First-principles data

formula & space group & system & functional & result & experiment \\
\hline
Mg7Ni16GaO32 & I-42m, tetragonal & - & r2SCAN+U & crystallographic density Dx 5.03 g/cm3; signed distance to the hull of all other phases (positive above) 41 meV atom⁻¹; N(EF) 0.16 per eV per atom & - \\
AgInTeS & I212121 & - & r2SCAN+rVV10 & crystallographic density Dx 5.59 g/cm3; signed distance to the hull of all other phases (positive above) 44 meV atom⁻¹; cohesive energy 3.26 eV/atom & - \\
Ti2Ta3Mo4 & P-3m1, trigonal & - & r²SCAN & crystallographic density Dx 11.45 g/cm3; signed distance to the hull of all other phases (positive above) 46 meV atom⁻¹; cohesive energy 6.31 eV/atom; N(EF) 1.04 per eV per atom & - \\
thortveitite-type In2Ge2O7 & C2/m, monoclinic & - & r²SCAN & crystallographic density Dx 5.64 g/cm3; signed distance to the hull of all other phases (positive above) 12 meV atom⁻¹; cohesive energy 4.75 eV/atom & - \\
K4CdAs2 & R-3m, rhombohedral & - & r²SCAN & crystallographic density Dx 2.59 g/cm3; signed distance to the hull of all other phases (positive above) -50 meV atom⁻¹; cohesive energy 2.02 eV/atom & - \\
Sn16Sb(BF4)7F28 & Cm, monoclinic & - & r2SCAN+rVV10 & crystallographic density Dx 4.21 g/cm3; signed distance to the hull of all other phases (positive above) 19 meV atom⁻¹; cohesive energy 4.58 eV/atom & - \\
Ta3Te2 & I4/mmm, tetragonal & - & r²SCAN & crystallographic density Dx 11.47 g/cm3; signed distance to the hull of all other phases (positive above) 40 meV atom⁻¹; cohesive energy 5.96 eV/atom; N(EF) 0.47 per eV per atom & - \\
SrGa2O4 & Pnma, orthorhombic & - & r²SCAN & crystallographic density Dx 6.26 g/cm3; signed distance to the hull of all other phases (positive above) 95 meV atom⁻¹; cohesive energy 5.02 eV/atom & - \\
CuZn3InS5 & C2221, orthorhombic & - & r²SCAN & crystallographic density Dx 4.40 g/cm3; cohesive energy 3.38 eV/atom & - \\
Sr16Mn7HfMo8O48 & P-1, triclinic & - & r2SCAN+U & crystallographic density Dx 5.63 g/cm3; signed distance to the hull of all other phases (positive above) 4 meV atom⁻¹ & - \\
Ti3C2 & P-3m1 & - & r²SCAN & crystallographic density Dx 4.61 g/cm3; signed distance to the hull of all other phases (positive above) 55 meV atom⁻¹; cohesive energy 6.70 eV/atom; N(EF) 0.59 per eV per atom & - \\
Y4BeI5 & C2/m & - & r²SCAN & crystallographic density Dx 4.96 g/cm3; signed distance to the hull of all other phases (positive above) 1 meV atom⁻¹; cohesive energy 3.81 eV/atom; N(EF) 0.33 per eV per atom & - \\
Y5Sn3 & P63/mcm, hexagonal & no spin & r2SCAN+rVV10 & crystallographic density Dx 5.86 g/cm3; cohesive energy 4.90 eV/atom; N(EF) 0.528 per eV per atom & - \\
alpha-BaTi(PO4)2 & - & - & r²SCAN & crystallographic density Dx 3.74 g/cm3; signed distance to the hull of all other phases (positive above) -33 meV atom⁻¹; cohesive energy 5.99 eV/atom & - \\
Nb3AsTe3 & P63/m, hexagonal & - & r2SCAN+rVV10 & crystallographic density Dx 7.27 g/cm3; signed distance to the hull of all other phases (positive above) -11 meV atom⁻¹; cohesive energy 5.05 eV/atom; N(EF) 0.33 per eV per atom & - \\
Co2CuSi4 & R-3m & no spin & r²SCAN & crystallographic density Dx 5.91 g/cm3; cohesive energy 4.71 eV/atom; N(EF) 0.208 per eV per atom & - \\
Ba3Sc2O7 & I4/mmm, tetragonal & - & r²SCAN & crystallographic density Dx 5.39 g/cm3; signed distance to the hull of all other phases (positive above) 81 meV atom⁻¹; cohesive energy 5.86 eV/atom; N(EF) 0.63 per eV per atom & - \\
Ni7PdS16 & R-3 & - & r²SCAN & crystallographic density Dx 4.57 g/cm3; signed distance to the hull of all other phases (positive above) 24 meV atom⁻¹; cohesive energy 3.89 eV/atom & - \\
BaAg2MnV2O8 & P-3, trigonal & - & r2SCAN+U & crystallographic density Dx 5.43 g/cm3; signed distance to the hull of all other phases (positive above) 8 meV atom⁻¹ & - \\
BaS3 & P-421m & - & r²SCAN & crystallographic density Dx 3.85 g/cm3; signed distance to the hull of all other phases (positive above) -28 meV atom⁻¹; cohesive energy 4.01 eV/atom & density 3.94 g/cm³ \\
Sc5Te3 & Pnma & - & r²SCAN & crystallographic density Dx 5.49 g/cm3; signed distance to the hull of all other phases (positive above) 46 meV atom⁻¹; cohesive energy 4.35 eV/atom; N(EF) 0.74 per eV per atom & - \\
Ag2Ga2Se3S & C2, monoclinic & - & r²SCAN & crystallographic density Dx 5.42 g/cm3; signed distance to the hull of all other phases (positive above) 2 meV atom⁻¹; cohesive energy 3.31 eV/atom & - \\
SrAl2Sb2O7 & R32, rhombohedral & - & r²SCAN & crystallographic density Dx 4.26 g/cm3; signed distance to the hull of all other phases (positive above) 25 meV atom⁻¹; cohesive energy 5.36 eV/atom & - \\
LiPd2Al & Fm-3m & - & r²SCAN & crystallographic density Dx 7.66 g/cm3; signed distance to the hull of all other phases (positive above) -40 meV atom⁻¹; cohesive energy 4.15 eV/atom; N(EF) 0.42 per eV per atom & - \\
KAsS2 & P1, triclinic & no spin & r²SCAN & crystallographic density Dx 2.56 g/cm3; cohesive energy 3.16 eV/atom & - \\
LiBeP & P4/nmm, tetragonal & - & r²SCAN & crystallographic density Dx 1.99 g/cm3; cohesive energy 3.59 eV/atom & density 1.98 g/cm³ (anti-PbFCl type) \\
Sc3Si6N11 & P4bm & - & r2SCAN+rVV10 & crystallographic density Dx 3.38 g/cm3; signed distance to the hull of all other phases (positive above) 147 meV atom⁻¹; cohesive energy 6.18 eV/atom & - \\
rock-salt TiC & - & - & PBEsol & crystallographic density Dx 5.03 g/cm3; signed distance to the hull of all other phases (positive above) -43 meV atom⁻¹; N(EF) 0.14 per eV per atom & density 4.93 g/cm³ (face-centred cubic, 298 K) \\
Fe3Rh4Si & R-3m, rhombohedral & - & r²SCAN & crystallographic density Dx 9.60 g/cm3; signed distance to the hull of all other phases (positive above) 19 meV atom⁻¹; cohesive energy 5.46 eV/atom; N(EF) 0.51 per eV per atom & - \\
Eu2CdZn & P4/mmm, tetragonal & - & r2SCAN+rVV10 & crystallographic density Dx 7.41 g/cm3; signed distance to the hull of all other phases (positive above) 2 meV atom⁻¹; cohesive energy 2.30 eV/atom; N(EF) 0.69 per eV per atom & - \\
Bi2O2(SO4) & P21/c, monoclinic & - & r²SCAN & crystallographic density Dx 6.37 g/cm3; signed distance to the hull of all other phases (positive above) 44 meV atom⁻¹; cohesive energy 4.16 eV/atom & - \\
Pd6Si & C2/c & no spin & r²SCAN & crystallographic density Dx 10.62 g/cm3; cohesive energy 4.51 eV/atom; N(EF) 0.484 per eV per atom & - \\